Computed values

| crystal | symmetry | functional | result | measured |
|---|---|---|---|---|
| Al(SO4)(OH) | C2/c | r2SCAN | pressure coefficient of the highest-frequency mode 0.7 cm-1/GPa; −d ln ω_max/d ln V 0.01; γ_min for phonon modes with ω ≥ 50 cm-1 -19.1; elastic bulk modulus 83 GPa | - |
| rhombohedral CdInSbTe | R3m | r2SCAN+rVV10 | pressure coefficient of the highest-frequency mode 5.7 cm-1/GPa; −d ln ω_max/d ln V 1.38; γ_min for phonon modes with ω ≥ 50 cm-1 0.8; elastic bulk modulus 44 GPa | - |
| triclinic strontium cobalt tungstate | P1̄ | r2SCAN+U | pressure coefficient of the highest-frequency mode 5.3 cm-1/GPa; −d ln ω_max/d ln V 0.94; elastic bulk modulus 149 GPa | - |
| tetragonal silver cadmium gallium selenide (AgCd₂GaSe₄) | I4̄2m | r2SCAN+rVV10 | pressure coefficient of the highest-frequency mode 6.7 cm-1/GPa; −d ln ω_max/d ln V 1.58; γ_min for phonon modes with ω ≥ 50 cm-1 -0.6; elastic bulk modulus 57 GPa | - |
| A15 Ti₃Ir | - | r2SCAN | pressure coefficient of the highest-frequency mode 1.6 cm-1/GPa; −d ln ω_max/d ln V 0.85; γ_min for phonon modes with ω ≥ 50 cm-1 0.85; elastic bulk modulus 176 GPa | - |
| rhombohedral BaAl₂Sb₂O₇ | R32 | r2SCAN | pressure coefficient of the highest-frequency mode 10.9 cm-1/GPa; −d ln ω_max/d ln V 0.65; γ_min for phonon modes with ω ≥ 50 cm-1 -1.4; elastic bulk modulus 59 GPa | - |
| monoclinic silver antimony disulfide | C2/c | r2SCAN | pressure coefficient of the highest-frequency mode -0.9 cm-1/GPa; −d ln ω_max/d ln V -0.07; γ_min for phonon modes with ω ≥ 50 cm-1 -0.36; elastic bulk modulus 23 GPa | - |
| orthorhombic MgB₁₂C₂ | - | r2SCAN | pressure coefficient of the highest-frequency mode 6.1 cm-1/GPa; −d ln ω_max/d ln V 1.15; γ_min for phonon modes with ω ≥ 50 cm-1 0.2; elastic bulk modulus 234 GPa | - |
| cubic nickel silicide (Ni₇Si) | Fm3̄m | r2SCAN | pressure coefficient of the highest-frequency mode 3.1 cm-1/GPa; −d ln ω_max/d ln V 2.07; γ_min for phonon modes with ω ≥ 50 cm-1 1.38; elastic bulk modulus 223 GPa | - |
| orthorhombic scandium aluminum nitride (ScAlN₂) | Pmc2₁ | r2SCAN | pressure coefficient of the highest-frequency mode 7.2 cm-1/GPa; −d ln ω_max/d ln V 1.40; elastic bulk modulus 143 GPa | - |
| rhombohedral zirconium niobium carbide (Zr₃NbC₄) | R3̄m | r2SCAN | pressure coefficient of the highest-frequency mode 3.1 cm-1/GPa; −d ln ω_max/d ln V 1.14; γ_min for phonon modes with ω ≥ 50 cm-1 1.14; elastic bulk modulus 250 GPa | - |
| tetragonal chromium tin nitride (Cr₃SnN) | P4̄m2 | r2SCAN | pressure coefficient of the highest-frequency mode 6.9 cm-1/GPa; −d ln ω_max/d ln V 1.42; γ_min for phonon modes with ω ≥ 50 cm-1 1.12; elastic bulk modulus 115 GPa | - |
| ScFe6Ga6 | Immm | r2SCAN | pressure coefficient of the highest-frequency mode 5.0 cm-1/GPa; −d ln ω_max/d ln V 2.01; γ_min for phonon modes with ω ≥ 50 cm-1 1.0; elastic bulk modulus 126 GPa | - |
| cubic mercury cadmium telluride (HgCd₇Te₈) | F4̄3m | r2SCAN+rVV10 | pressure coefficient of the highest-frequency mode 7.2 cm-1/GPa; −d ln ω_max/d ln V 2.10; γ_min for phonon modes with ω ≥ 50 cm-1 0.6; elastic bulk modulus 43 GPa | - |
| D019 Mn₃Ga | - | r2SCAN | pressure coefficient of the highest-frequency mode 4.7 cm-1/GPa; −d ln ω_max/d ln V 1.56; γ_min for phonon modes with ω ≥ 50 cm-1 1.0; elastic bulk modulus 84 GPa | - |
| monoclinic gadolinium copper oxide (GdCu₂O₄) | C2/c | r2SCAN | pressure coefficient of the highest-frequency mode 4.2 cm-1/GPa; −d ln ω_max/d ln V 1.10; γ_min for phonon modes with ω ≥ 50 cm-1 0.1; elastic bulk modulus 167 GPa | - |
| cubic Zn₄SeS₃ | P4̄3m | r2SCAN | pressure coefficient of the highest-frequency mode 6.0 cm-1/GPa; −d ln ω_max/d ln V 1.44; γ_min for phonon modes with ω ≥ 50 cm-1 -0.9; elastic bulk modulus 75 GPa | - |
| CuBS2 | I-42d | r2SCAN | pressure coefficient of the highest-frequency mode 6.4 cm-1/GPa; −d ln ω_max/d ln V 1.20; γ_min for phonon modes with ω ≥ 50 cm-1 0.66; elastic bulk modulus 123 GPa | - |
| rhombohedral titanium aluminum carbide (Ti₂AlC) | R3m | r2SCAN | pressure coefficient of the highest-frequency mode 4.2 cm-1/GPa; −d ln ω_max/d ln V 0.93; γ_min for phonon modes with ω ≥ 50 cm-1 0.85; elastic bulk modulus 145 GPa | Ti2AlC (MAX phase, P63/mmc): bulk modulus = 144 GPa |
| tetragonal niobium telluride (Nb₅Te₄) | I4/m | r2SCAN | pressure coefficient of the highest-frequency mode 5.6 cm-1/GPa; −d ln ω_max/d ln V 1.87; γ_min for phonon modes with ω ≥ 50 cm-1 0.3; elastic bulk modulus 81 GPa | - |
| orthorhombic MgSiAsP | I2₁2₁2₁ | r2SCAN | pressure coefficient of the highest-frequency mode 9.2 cm-1/GPa; −d ln ω_max/d ln V 1.42; γ_min for phonon modes with ω ≥ 50 cm-1 -1.4; elastic bulk modulus 71 GPa | - |
| Ba2Ti6O13 | C2/m | r2SCAN+U | pressure coefficient of the highest-frequency mode 7.4 cm-1/GPa; −d ln ω_max/d ln V 1.16; γ_min for phonon modes with ω ≥ 50 cm-1 0.33; elastic bulk modulus 132 GPa | - |
| InSi23 | Pm-3n | r2SCAN | pressure coefficient of the highest-frequency mode 9.0 cm-1/GPa; −d ln ω_max/d ln V 1.58; γ_min for phonon modes with ω ≥ 50 cm-1 -0.88; elastic bulk modulus 83 GPa | - |
| Ta6Zn7 | R-3m | r2SCAN | pressure coefficient of the highest-frequency mode 2.9 cm-1/GPa; −d ln ω_max/d ln V 1.69; γ_min for phonon modes with ω ≥ 50 cm-1 1.4; elastic bulk modulus 179 GPa | - |